We ran r²SCAN on LaMgIrIn3 in Pmma and found that its magnitude of e²qQ/h at the Mg site is 18.8 MHz and its highest-frequency Mg NQR line is 5.62 MHz.
When ThNiSi in I41md is calculated with r²SCAN, the volume is 19.4 Å3/atom.
We ran r²SCAN on Ir-193 Moessbauer spectrometry of Ti6Ru5Ir in Immm and found that its δ(Ir) relative to metallic Ir is 1.50 mm/s.
We ran HSE on Tl2HfSnTe4 in P2/m and found that its calculated electronic band gap is 0.29 eV.
We ran r2SCAN+rVV10 on C11H8BrN3O in P-1 and found that its E_hull is 291 meV/atom, its energy of cohesion is 5.14 eV per atom and its crystal density is 1.85 g/cm3.
When LaIr2In5 in Immm is calculated with r²SCAN, the unscreened free-carrier plasma energy ħω_p is 4.37 eV, the minimum unscreened plasma energy over polarizations is 3.99 eV, the lowest plasmon excitation energy is 12.56 eV, the total solar absorptance of an opaque surface is 42 %, the visible transmittance T_vis at a film thickness of 10 nm is 26 % and the width of the energy range where the principal components of Re ε differ in sign is 0.00 eV.
When Ti3Fe2Zn3 in P-62m is calculated with r²SCAN, the saturation magnetisation μ_0M_s is 0.050 T and the spin polarization at the Fermi level is -36 %.
We ran r²SCAN on La2PtZn in P21/m and found that its minimum platinum–zinc bond distance d_min is 2.85 Å and its minimum lanthanum–platinum bond distance d_min is 3.07 Å.
We ran r2SCAN+rVV10 on Ba6In2NF in Fm-3m and found that its volume is 34.0 Å3/atom.
We ran r²SCAN on Ca2BiIrO8 in Cmmm and found that its 2p-projected electron count per O site in the occupied bands is 4.9 and its oxygen 2p band centre (filled states only, valence band top at zero) is -2.34 eV.
When La4AuGa3 in Pmm2 is calculated with r²SCAN, the plasma energy ħω_p is 2.44 eV, the root-mean-square Fermi velocity is 2.86 ×10⁵ m/s, the product of electrical resistivity ρ and carrier mean free path λ is 26.6 ×10⁻¹⁶ Ω m², the lowest free-carrier plasma energy is 1.96 eV, the largest principal value of ωp is 2.82 eV and the resistivity–mean free path product along the best axis is 20.2 ×10⁻¹⁶ Ω m².
We ran r²SCAN on Nb2Ni3Si in P63/mmc and found that its magnitude of e²qQ/h at the Ni site is 3.56 MHz, its highest-frequency Ni NQR line is 1.83 MHz, its Vzz at the Si nucleus is -0.60 ×10²¹ V/m² and its EFG asymmetry (Si) is 0.00.
We ran r2SCAN+rVV10 on GeOF2 in C2/m and found that its electron density-of-states effective mass is 0.54 m_e, its Nc at 300 K is 1e+19 per cm³, its energy separation to the next conduction band is 1.37 eV, its effective mass of a hole (m*h) is 7.9 m_e, its hole DOS mass mdh is 14 m_e and its effective density of states in the valence band at 300 K is 1.3e+21 per cm³.
We ran r²SCAN on BaScIn in P4/nmm and found that its total solar absorptance of an opaque surface is 52 %, its visible transmittance T_vis at a film thickness of 10 nm is 34 %, its width of the energy range where the principal components of Re ε differ in sign is 0.00 eV and its ⟨ε2^inter⟩ (800–2500 nm) is 22.
We ran r²SCAN on AlB2-type chromium diboride and found that its mean net atomic charge of Cr from Bader analysis is 1.14 e and its mean net atomic charge of B from Bader analysis is -0.57 e.
We ran r²SCAN on Ti5Ga in P-62m and found that its modulus of rigidity (G) is 67.0 GPa, its elastic modulus is 170 GPa, its Poisson coefficient is 0.27, its crystal density is 5.13 g/cm3, its bulk modulus is 122 GPa and its universal anisotropy index A^U is 0.00.
When Rh2NiSi in Fm-3m is calculated with r²SCAN, the mean net atomic charge of Rh from Bader analysis is -0.54 e, the mean net atomic charge of Ni from Bader analysis is 0.31 e and the mean net atomic charge of Si from Bader analysis is 0.77 e.
When Y12Pd6Al in Im-3 is calculated with r²SCAN, the bulk modulus is 63 GPa.
When Ca2Ni2GaC in Immm is calculated with r²SCAN, the D(EF) is 0.40 per eV per atom.
When hureaulite (Mn5(HPO4)2(PO4)2·4H2O) is calculated with r2SCAN+U, the C46 is -5.9 GPa.
When MnCO3 (manganese(II) carbonate) in P2/c is calculated with r2SCAN+U, the E_hull is 35 meV/atom and the crystal density is 3.56 g/cm3. In experiments on MnCO3 (rhodochrosite, R-3c), the density is 3.7 g/cm³ (at STP).
We ran r2SCAN shifted to the HSE06 gap on RbBa2NpO5 in Immm and found that its static refractive index n(0) is 1.88, its ion-clamped dielectric constant is 3.52, its index of refraction at 589 nm is 1.91, its long-wavelength Δn is 0.084, its birefringence value (Δn) at λ = 589 nm is 0.088 and its Abbe number Vd is 34.
When FrAs4O6At in P6/mmm is calculated with r2SCAN shifted to the HSE06 gap with spin–orbit coupling, the ordinary-ray index of refraction at a wavelength of 589 nm is 2.32 and the nc(589 nm) is 2.11.
When LuGeO3Cl in C2/m is calculated with r²SCAN, the volume is 13.9 Å3/atom.
When Mn2FeGaO6 in P1 is calculated with r2SCAN+U, the modulus of rigidity (G) is 72.7 GPa, the elastic modulus is 193 GPa, the Poisson coefficient is 0.33, the crystal density is 5.43 g/cm3, the bulk modulus is 185 GPa and the universal anisotropy index A^U is 0.52.
When Fr2TlAsCl6 in Fm-3m is calculated with r2SCAN+rVV10, the electron band mass is 0.36 m_e.
When Sc5Mg2Fe2 in Cmce is calculated with r²SCAN, the mean net atomic charge of Sc from Bader analysis is 1.17 e, the mean net atomic charge of Mg from Bader analysis is -0.73 e and the mean net atomic charge of Fe from Bader analysis is -2.19 e.
We ran r²SCAN on NdIrSi in P213 and found that its position of the reflectivity dip is 530 nm and its R at the reflectance dip is 49 %.
When C10H10Cl2HgN6O2 in P-1 is calculated with r2SCAN+rVV10, the C44 is 13.2 GPa, the C55 is 6.2 GPa, the C66 is 10.7 GPa, the C14 is -1.6 GPa, the C15 is 0.2 GPa and the C16 is -2.4 GPa.
We ran r²SCAN on Mg6Pd in Cmcm and found that its volume-normalised absorption cross-section of a small spherical particle in water over 400–700 nm is 11 μm²/μm³ and its volume-normalised absorption cross-section of a small spherical particle in water over 700–1350 nm is 2.2 μm²/μm³.
When CsCeCo2F8 in R-3 is calculated with r2SCAN+U, the calculated minimum direct band gap is 2.08 eV.
When SrInSnH in P3m1 is calculated with r2SCAN+rVV10 shifted to the HSE06 gap, the static refractive index n(0) is 3.69, the ion-clamped dielectric constant is 13.6, the index of refraction at 589 nm is 4.86, the long-wavelength Δn is 0.603, the birefringence value (Δn) at λ = 589 nm is 0.798 and the threshold energy for direct absorption of 1 per micrometer is 1.26 eV.